DFT results

HgCd2Te3 (Cmc2_1), substitutional Li impurity at the Cd site (Li_Cd) / r²SCAN+rVV10 with HSE06 band edges / (1−/0) CTL above the VBM: 0.04 eV / (1−/0) CTL below the CBM: 1.02 eV
HoTaO4 (C2/c), interstitial Ta / HSE (remark: further charges may be stable; 4f levels left out) / (1−/0) CTL above the VBM: 4.70 eV / (1−/0) CTL below the CBM: 1.02 eV
Cu2HgSnTe4 (I-42m), Cu vacancy / r²SCAN+rVV10 with HSE06 band edges / (1−/0) CTL above the VBM: 0.03 eV / (1−/0) CTL below the CBM: 0.36 eV
barium metasilicate (BaSiO3) (R-3m), substitutional C impurity at the O site (C_O), atomic position 9e: 0.5, 0, 0 / r²SCAN with HSE06 band edges (remark: further charges may be stable) / (2−/1−) CTL above the VBM: 3.50 eV / (2−/1−) CTL below the CBM: 1.81 eV
lanthanum orthoantimonate (LaSbO4) (P2_1/c), Sb-on-La antisite defect (Sb_La) / r²SCAN with HSE06 band edges (remark: further charges may be stable) / (0/2+) CTL above the VBM: 2.14 eV / (0/2+) CTL below the CBM: 2.82 eV
Be2Ge2AsP3 (C2), P vacancy, site 2b at 0 0.78 0.5 / HSE / (0/1+) CTL above the VBM: 0.64 eV / (0/1+) CTL below the CBM: 0.84 eV / (1−/0) CTL above the VBM: 0.99 eV / (1−/0) CTL below the CBM: 0.49 eV
Mg2Pt3O8 (C2/m), interstitial H (H_i) / HSE / (0/1+) CTL above the VBM: 1.97 eV / (0/1+) CTL below the CBM: 1.07 eV / (1−/0) CTL above the VBM: 2.52 eV / (1−/0) CTL below the CBM: 0.52 eV
ordered Sn0.75Ge0.25O2 (Immm), substitutional Sb impurity at the Sn site (Sb_Sn), Wyckoff position 2a (0, 0, 0) / HSE / (0/1+) CTL above the VBM: 2.87 eV / (0/1+) CTL below the CBM: 0.02 eV